First-principles data

compound; symmetry; method; elastic tensor component C11 [GPa]; elastic tensor component C12 [GPa]; elastic tensor component C13 [GPa]; elastic tensor component C33 [GPa]; elastic tensor component C44 [GPa]
Zr4PN2S; P-6m2, #187; r2SCAN; 294; 116; 129; 334; 142